Simulation summary

T2-MgAl2C2 by DFT-LDA => harmonic mean of the directional hole effective masses 0.617 mₑ
ZrTiCl8 (P2), +1% biaxial strain in the (001) plane by r²SCAN+D3(BJ) (remark: doubtful) => harmonic mean of the directional hole effective masses 1.935 mₑ